Calculations on PaRu3 [Pm-3m, No. 221] with DFT (r2SCAN) yield a mean Bader charge (Pa) of 1.42 e and a mean Bader charge (Ru) of -0.47 e.
With DFT (r2SCAN), we obtain for LaIrO3 [Pnma, No. 62] an electrons per atom (filled shells, O 2p) of 4.8 and a band centre from the valence band top (filled shells, O 2p) of -4.78 eV.
Calculations on Mg2CrTaO6 [P21/m, No. 11] with r2SCAN+U yield a sizes of spin moments (with spin-orbit coupling, Cr) of 2.44 μB.
With r2SCAN+rVV10, we obtain for Mg2Ga2Se3S2 [P-3m1, No. 164] a mean electron effective mass of 0.18 electron masses.
With DFT (r2SCAN), we obtain for Ca2HgTe4O10Cl2 [P-1] a mean Bader basin volume (Ca) of 12.1 Å³, a mean Bader basin volume (Hg) of 18.5 Å³, a mean Bader basin volume (Te) of 20.7 Å³, a mean Bader basin volume (Cl) of 30.9 Å³ and a mean Bader basin volume (O) of 15.5 Å³.
With DFT (r2SCAN), we obtain for Mg2Cr3TiS8 [R-3m, No. 166] a shear modulus of 30.4 GPa, a Young's modulus of 81.7 GPa, a Poisson ratio of 0.34, a density of 3.15 g/cm³, a hydrostatic bulk modulus of 86.6 GPa and a universal anisotropy index of 1.1.
Calculations on LiYHfS4 [Imma, No. 74] with r2SCAN with spin–orbit coupling yield a valence split off energy of 0.12 eV, a valence spin splitting of 0.00 meV, a valence spin splitting coefficient α of 0.00 eV Å, a conduction spin splitting of 0.00 meV and a conduction spin splitting coefficient α of 0.00 eV Å.
Calculations on CaC8O4F4·4H2O [P21/m] with r2SCAN+rVV10 yield a gap slope with pressure of -64.1 meV/GPa, a theoretical gap slope with log volume of 1.92 eV, a theoretical least direct gap slope with log volume of -0.02 eV and a hydrostatic bulk modulus of 29.9 GPa.
With DFT (r2SCAN), we obtain for Sr2Rh5Si4 [Fmmm, No. 69] an elastic constant (C44) of 62.3 GPa, an elastic constant (C55) of 83.4 GPa and an elastic constant (C66) of 41.3 GPa.
With DFT (r2SCAN), we obtain for Au3Zn2 [Fdd2, No. 43] an interband ε2 (0.5 eV) of 61, an interband ε2 (0.75 eV) of 35, an interband ε2 (1 eV) of 34, an interband ε2 (1.25 eV) of 38, an interband ε2 (1.5 eV) of 38 and an interband ε2 (2 eV) of 22.
Calculations on CaNi2B2 [C2/c, No. 15] with DFT (r2SCAN) yield a plasma frequency of 2.45 eV, a rms Fermi velocity of 3.70 ×10⁵ m/s, a resistivity times mean free path of 32.2 ×10⁻¹⁶ Ω m², a lowest plasma frequency of 1.39 eV, a highest plasma frequency of 3.02 eV and a resistivity times mean free path along best axis of 21.8 ×10⁻¹⁶ Ω m².
With r2SCAN+rVV10, we obtain for Rb2InP2S7 [C2/m, No. 12] a mean Bader basin volume (Rb) of 28.1 Å³, a mean Bader basin volume (In) of 15.2 Å³, a mean Bader basin volume (P) of 10.6 Å³ and a mean Bader basin volume (S) of 32.1 Å³.
Calculations on C14H16N2S [P-1] with DFT (r2SCAN) yield a r2SCAN gap without the coupling of 3.24 eV.
Calculations on C13H11Cl2N [P-1, No. 2] with r2SCAN+rVV10 shifted to the HSE06 gap yield an onset of direct absorption at 1 per μm of 3.87 eV, a theoretical onset above band gap of 0.05 eV, an onset of direct absorption at 10 per μm of 3.93 eV, a direct absorption at 589 nm of 0.00 per μm and an efficiency of an ideal solar cell 0.5 μm thick by direct absorption of 0.1 %.
With DFT (r2SCAN), we obtain for SrNiGa4 [Cmcm] a resistivity times mean free path along worst axis of 24.1 ×10⁻¹⁶ Ω m².
Calculations on NaTl2InCl6 [P21/c, No. 14] with r2SCAN+rVV10 yield an electron mass (at 3° from the normal to the ab plane) of 0.87 m_e, an electron mass (along b) of 0.96 m_e and an electron mass (at 3° from a) of 1.0 m_e.